Compound & Space group & System & Theory & Result & measured \\
\hline
LuTlSe2 & R-3m, rhombohedral & neutral Se vacancy (V(Se)), 28-atom cell, from the pure elements & r2SCAN & E_form 4.11 eV & - \\
L12 AlFe3 & Pm-3m & - & r2SCAN+rVV10 & net spin moment 1.78 μB per atom & AlFe3 (Fm-3m): saturation moment per atom 1.3 μB \\
PtCu4 (10-11) surface & R-3m, rhombohedral & 4.5 Å film & LDA & work function 5.11 eV & - \\
Ga3AlN4 & P3m1 & (11-20) surface, 6.3 Å film & rev-vdW-DF2 & E_vac − E_CBM 4.12 eV & - \\